{"compound": "Cs2TiIBr5", "space_group": "I4mm", "method": "r²SCAN+rVV10 shifted to the HSE06 gap", "n_⊥c (λ = 589 nm)": 2.30, "refractive index along the c axis at 589 nm": 2.47}
{"compound": "beta′-As2Te3", "space_group": "P21/m", "method": "r²SCAN+rVV10 shifted to the HSE06 gap", "long-wavelength refractive index": 6.42, "optical permittivity ε_opt": 41.2, "optical constant n at 589 nm": 5.88, "birefringence in the long-wavelength limit": 0.785, "double refraction for 589 nm light": 1.648, "direct absorption onset at α = 1 μm⁻¹ [eV]": 0.76, "measured": "As2Te3 (phase not stated): refractive index = 3.8 (film, wavelength 1-8 um)"}